Simulation summary

Crystal, Symmetry, System, Method, Remark, Result
Ni diffusion in fcc Al along the Σ3 (111) symmetric tilt grain boundary with tilt axis [1-10], -, -, RPBE, the same calculation in r2SCAN missed its lab check, segregation energy from its most stable site in bulk Al (negative if bound) 0.00 eV
the aqueous reaction CH3C(O)OOH + Ge(OH)2(SiH3)2 → CH3COOH + Ge(OH)2(SiH3)(OSiH3), -, "undissociated molecules at 1 mol/L in pure water, no explicit solvent", ωB97M-V/SMD//B3LYP-D4, checked against only a few measurements, Gibbs energy of reaction at 25 °C -459.9 kJ/mol; electronic energy of reaction -467.0 kJ/mol
gaseous Ru(CO)3(NCMe)⁺, -, "doublet, cation of: (acetonitrile)tricarbonylruthenium", ωB97X-D3(BJ), -, zero-point energy 1.985 eV
Fe(CO)⁺ → Fe⁺ + CO (gas phase), -, -, ωB97M-V//ωB97X-D3(BJ), "not checked against measurements; unsure, as CCSD(T) disagrees; a ground state's spin is unsure", dissociation energy at 0 K 1.67 eV
Pd5In3, Pbam, "r2SCAN structure, axes c < a < b", r2SCAN + spin-orbit coupling + Boltzmann transport with a constant mean free path, not checked against measurements, "transverse orbital magnetoresistance Δρ/ρ (averaged over three axes, with field times mean free path at 100 T nm) 5.3 %; transverse orbital magnetoresistance Δρ/ρ (averaged over three axes, with field times mean free path at 1000 T nm) 89 %; longitudinal orbital magnetoresistance Δρ/ρ (averaged over three axes, with field times mean free path at 100 T nm) 3.4 %; longitudinal orbital magnetoresistance Δρ/ρ (averaged over three axes, with field times mean free path at 1000 T nm) 34 %"
Ba3Al5, "P63/mmc, no. 194", r2SCAN-optimized geometry, PBEsol + Boltzmann transport with a constant relaxation time, the same calculation in r2SCAN missed its lab check on Hall coefficients for a constant mean free path; the mean Hall coefficient's sign depends on the scattering that is assumed, ordinary weak-field Hall coefficient at 295 K (negative if electron-like) (field along a) 2.32 ×10⁻¹⁰ m³/C; ordinary weak-field Hall coefficient at 295 K (negative if electron-like) (field along c) -10.4 ×10⁻¹⁰ m³/C; ordinary weak-field Hall coefficient at 295 K (negative if electron-like) (averaged over directions) -1.94 ×10⁻¹⁰ m³/C
vapor-phase elimination of atomic F from MnOF to give MnO, -, -, PBE0-D3(BJ)//ωB97X-D3(BJ), not checked against measurements, bond dissociation energy at 0 K 4.72 eV
"gaseous GaC9H23N2, the monomer of Ga2(tBu)4(CH5N2)2 (CH5N2 has SMILES CN[NH-])", -, "from the crystal with space group P21/c, 4 formula units per primitive cell", rev-vdW-DF2, -, dipole moment 1.33 D
cleavage of the Zr–O bond by H3PO4 in water for the Zr(OH)3-OZr(OH)3 cluster model of ZrO2, -, "3 additional explicit water molecules, 1 M etchant, pathway in which the metal first binds the incoming group", ωB97M-V/SMD//B3LYP-D4, "this method missed its lab check; includes the metal's uptake of water; the metal may hold too few waters; forms with a further bridge, which can be much lower, were left out", "Gibbs energy of the reactant complex relative to the separated reactants (25 °C) -84.4 kJ/mol; Gibbs energy of the first transition state relative to the separated reactants (Zr-O forms, 25 °C) -75.0 kJ/mol; Gibbs energy of the first intermediate relative to the separated reactants (with the bond whole and a new group other than water on the metal, 25 °C) -126.1 kJ/mol; Gibbs energy of the second transition state relative to the separated reactants (Zr-O forms, 25 °C) -77.7 kJ/mol; Gibbs energy of the second intermediate relative to the separated reactants (with the bond whole and a new group other than water on the metal, 25 °C) -113.8 kJ/mol; Gibbs energy of the third transition state relative to the separated reactants (2 H transfers, 25 °C) -69.4 kJ/mol"
"Si–Si bond-breaking reaction of Si(OH)3-SiH3, a cluster model for silicon, with HF plus HCl in water", -, "extra explicit H2O: 3, etchant: 1 mol/L, preassociated, mechanism: associative", LC-ωPBE-D3(BJ)/SMD//B3LYP-D4, this method missed its lab check; the change with temperature is unreliable, "log10 of the Eyring rate per bond in s⁻¹ (80 °C, 1 mol/L of preassociated etchant) -5.6"
diamond (carbon), -, "substitutional Se dopant (Se_C), Δμi = 0 for all elements, relative to the elemental phases", HSE06, not checked against measurements, formation energy with Fermi level in mid gap 13.08 eV; most stable charge with Fermi level in mid gap 2 e; formation energy with Fermi level at valence band top (charge +2) 7.78 eV; formation energy with Fermi level at valence band top (charge +1) 10.66 eV; formation energy with Fermi level at valence band top (charge 0) 14.53 eV; formation energy with Fermi level at valence band top (charge -1) 19.66 eV
CoSi2, Fm-3m, interstitial F, RPBE, not checked against measurements, "formation energy relative to that of F's most stable site (extreme Co-rich limit, where a native defect costs no energy) 0.82 eV; formation energy relative to that of F's most stable site (extreme Si-rich limit, where a native defect costs no energy) 1.73 eV; formation energy relative to that of F's most stable site (chemical potentials midway between their two extremes) 1.27 eV"
"initially bare Si(100), with buckled dimers (p(2×2)), after adsorbing 1.7 Cl per nm²", -, 1.18 nm² cell, RPBE//r2SCAN+rVV10, r2SCAN+rVV10 missed its lab check on level shifts, shift of the vacuum level from the unmodified surface (against the potential deep in the slab) 0.26 eV
amorphous HfO2 with 6.7 OH/nm², -, "reaction SiMe(NMe2)3 → SiMe(NMe2)2* + NMe2* (SiMe(NMe2)3 = tris(dimethylamino)(methyl)silane), at a gas pressure of 10 Pa, in a 1.19 nm² simulation cell", transition-state theory on r2SCAN+rVV10, "this method missed its lab check on sticking probabilities; one patch of a glass that a learned potential made; other bonds change too; the product can fall back, so it assumes a further step that takes 1 s; with estimated vibrations", "log10 of the net rate per site in s⁻¹, ignoring competing reactions (150 °C) -9.1; log10 of the net rate per site in s⁻¹, ignoring competing reactions (250 °C) -8.6; log10 of the net rate per site in s⁻¹, ignoring competing reactions (350 °C) -9.8; log10 of the net rate per site in s⁻¹, ignoring competing reactions (450 °C) -10.8"
zincblende AlN with 16.7% In cation substitution, -, "zero stress, one Al40In8N48 special quasirandom structure (SQS)", r2SCAN+rVV10, -, volume per cation site 22.24 Å³
indium monotelluride-II, -, r2SCAN-optimized geometry, HSE06 + Boltzmann transport with a constant relaxation time, "the same calculation in r2SCAN missed its lab check on Hall coefficients for a constant mean free path; without dispersion, so weakly bound layers or chains may lie too far apart", ordinary weak-field Hall coefficient at 295 K (negative if electron-like) -3.78 ×10⁻¹⁰ m³/C
Si-Si scission by H2O(l) (Si model cluster: SiH2(OH)-SiH3), -, "direct mechanism in pure water, no adduct, 3 extra explicit H2O", PBE0-D3(BJ)/SMD//B3LYP-D4, this method missed its lab check; the change with temperature is unreliable, "log10 of the Eyring rate per bond in s⁻¹ (80 °C, in pure water) -3.3; log10 of the Eyring rate per bond in s⁻¹ (160 °C, in pure water) -1.7"
gas-phase ion-pair formation e⁻ + SnCl3(acac) → SnCl2(acac)⁺ + Cl⁻ + e⁻, -, acac: acetylacetonato, ωB97M-V//ωB97X-D3(BJ), not checked against measurements, thermochemical threshold energy at 0 K 6.53 eV
polar o-ZrO2 with 6.25% of the cations replaced by Sn, -, "cell relaxed to zero stress, single Zr30Sn2O64 SQS, all units switched together through Pbcm, oxygen penetrating the cation planes", HSE06 on r2SCAN+rVV10 geometries, not checked against measurements, switching barrier 164.3 meV per formula unit
4H-silicon carbide, "P63mc, no. 186", "Fe dopant on a Si site (Fe_Si), 4H structure, defect on Si_h with net charge -1 and 5 unpaired electrons, carrier scattering not included, 1e20 defects per cm³, mean over crystal directions", HSE06 (partly with r2SCAN force constants) + T-matrix and Boltzmann transport, the same calculation in r2SCAN missed its lab check on dopants that give free carriers; the defect's scattering is probably a little low; leaves out scattering by the defect's spin or reorientation, reduction of the lattice thermal conductivity at 300 K 49 %; added thermal resistivity at 300 K 2.0 m K/kW
YPd2Si2, "I4/mmm, no. 139", "(110) surface orientation, in-plane transport direction orthogonal to [1-11], no grain boundaries, purely diffuse surface scattering", r2SCAN + a Boltzmann size-effect model, not checked against measurements; its bulk resistivity comes from a calculation that missed its lab check, square-wire resistivity at 295 K (5 nm wide) 45.1 μΩ cm; square-wire resistivity at 295 K (10 nm wide) 31.1 μΩ cm; square-wire resistivity at 295 K (20 nm wide) 24.0 μΩ cm
zincblende Si0.5Ge0.5, -, "vacant Si site (Va_Si), an ordered alloy, charge +1, spin 1/2, about C3v symmetry, nucleus: Si with 4 Ge at 2.40 to 2.43 Å, 5.95 Å from the atom with the most spin, mean of 3 alike", DD-PBE0 on HSE06 geometries, sensitive to the k-mesh, net spin on the atom (in its Voronoi cell) 0.022 electrons
a-InGaZnO (In:Ga:Zn = 2:3:1), -, "O vacancy holding one H (charge 0; as H on metal; the missing O was bonded to 1 In and 2 Ga; nearest metals In at 1.8 Å, Ga at 1.9 Å, Ga at 2.4 Å, Zn at 2.8 Å and In at 3.0 Å)", HSE06 on r2SCAN geometries, not checked against measurements; a learned potential made the glass; this form is never the stable one in HSE06, "standard deviation of the whole ESR pattern from In, Ga and H hyperfine splittings 134.3 mT; standard deviation of the whole ESR pattern from In, Ga and H hyperfine splittings (without the nucleus that adds most) 64.8 mT; participation ratio of the spin (as a share of a cell of about 170 atoms) 0.049"
gas-phase dissociative electron attachment e⁻ + Ga(C5Me5) → Ga⁻ + C5Me5, -, -, B2GP-PLYP-D3(BJ)//ωB97X-D3(BJ), not checked against measurements; an atom's spin-orbit lowering may be too small, thermochemical threshold energy at 0 K 3.37 eV
gas-phase reaction LaCp2(tBu) → LaCp2 + tBu, -, -, a collision-limit estimate on CCSD(T)//PBE0-D3(BJ), not checked against measurements; a large T1 diagnostic, log10 of an upper bound on the high-pressure rate constant in s⁻¹ (200 °C) -6.7; log10 of an upper bound on the high-pressure rate constant in s⁻¹ (300 °C) -2.1; log10 of an upper bound on the high-pressure rate constant in s⁻¹ (400 °C) 1.2
homogeneous gas reaction RuCl2(CO)3 + H → RuCl(CO)3 + HCl (abstraction by H), -, -, r2SCAN-D4//ωB97X-D3(BJ), the same calculation in ωB97M-V missed its lab check on activation energies, "activation enthalpy at 298 K (from separated reactants, doublet path) -96.5 kJ/mol"
gas-phase electron-impact dissociative ionization MoOCl(NH2) + e⁻ → O⁺ + MoCl(NH2) + 2e⁻, -, -, CCSD(T)//ωB97X-D3(BJ), not checked against measurements; some of this molecule's thresholds have a large triples correction; a ground state's spin is unsure, thermochemical threshold energy at 0 K 20.10 eV
single Nb adatom on a free-standing h-BN monolayer containing a single N vacancy, -, -, RPBE on r2SCAN+rVV10 geometries, the same calculation in r2SCAN+rVV10 missed its lab check, energy relative to the free atom (at the transition state for passing through) -0.72 eV; energy relative to an adatom on the pristine sheet (at the transition state for passing through) -0.26 eV
surface reaction ScCp2Cl(ads) + Al(CH3)3(ads) → ScCp2(ads) + Al(CH3)3Cl(ads) on Al/Sc-terminated Al3Sc(111), -, -, rev-vdW-DF2, "this method missed its lab check; a lower path, on which other bonds change too, may exist; only an estimate, as no saddle converged", activation barrier from the separately adsorbed reactants 0.62 eV
interstitial H near the amorphous-SiO2-on-amorphous-InGaZnO4 interface (model 2), -, "0.2 Å inside a-InGaZnO4 from interface 1, coordinated by 1 O (q = +1) or by 1 In and 1 Zn (q = -1), EF = EV of a-InGaZnO4, H2 molecule reference", HSE06, one site in one model; includes a wider rearrangement of the stack; not checked against measurements, formation energy (charge +1) -3.30 eV
Sn_6 cluster on uncovered β-Mo2N(001), -, adsorbed without reacting with the surface, r2SCAN+rVV10, this method missed its lab check; the slab's magnetism may be an artefact, energy of the heaped or upright form less the flat-lying form 0.04 eV
wurtzite GaN in which Be replaces 8.33% of the cations and O replaces 8.33% of the anions, -, "zero stress, one Ga44Be4N44O4 special quasirandom structure (SQS)", LDA, not checked against measurements, longitudinal sound speed along c at open circuit 8.16 km/s